Formula  Symmetry  Theory  Result
Ba₂InZrTe₅  Cmc2₁  r2SCAN+rVV10  Ba 5p electron count per atom (filled states) 6.0; occupied Ba 5p band center relative to the Fermi level -14.31 eV; In 5s electron count per atom (filled states) 1.2; occupied In 5s band center relative to the Fermi level -7.24 eV; In 5p electron count per atom (filled states) 1.8; Zr 4d electron count per atom (filled states) 2.8
wurtzite-stannite Cu2CdGeS4  Pmn21  r²SCAN  Cu 3d electron count per atom (filled states) 9.8; band center ε_3d − E_VBM of occupied Cu states -1.82 eV; Cd 4d electron count per atom (filled states) 10; band center ε_4d − E_VBM of occupied Cd states -9.01 eV; Ge 4s electron count per atom (filled states) 1.2; band center ε_4s − E_VBM of occupied Ge states -10.97 eV